Computed values

crystal	case	theory	remark	result
near-interface O vacancy in Al2O3/Ge(001)	2.5 Å into the amorphous Al2O3 from interface 1, the upper (001) face of Ge against Al2O3, total charge +1, reaction: H in the O vacancy → the vacancy + H on a nearby anion	DFT (r2SCAN)	one path at one site in one model; more than one step, with one saddle converged; not checked against measurements	forward barrier 2.54 eV; reverse barrier 0.31 eV
a single In adatom at a B step (with a triangular microfacet) of Rh(111)	-	DFT (PBEsol)	the same calculation in r2SCAN+rVV10 missed its lab check on metal adatoms	adsorption energy at the step's foot, from the free atom (negative if bound) -4.496 eV
(0001) face of 4H-SiC with each surface silicon capped by a single OH group	band of the Si-O stretch of OH bonded to Si (the lower in wavenumber of 2 such; 10 modes per cell) at the reacting site before the step O-H* + HfCl4 → O-HfCl3* + HCl, cell area 1.0 nm²	DFT (PBEsol)	an idealized termination	harmonic wavenumber (intensity-weighted mean) 832 cm-1
bare Si0.5Ge0.5(100), with buckled dimers (p(2×2))	O atom (bonded to 2 Si of the surface) of reacted RuO4 (split into ORu (on Ge and Si), 2 × O (on Ge and Si) and O (on Si)), coverage 0.82 per nm²	PBEsol ΔSCF on r²SCAN+rVV10 geometries	its lab check passed, but had no case like this; one random arrangement of the alloy; other products may be lower	core-level O 1s binding energy (from the vacuum level of the adsorbate-free surface, calibrated to one measured line) 536.41 eV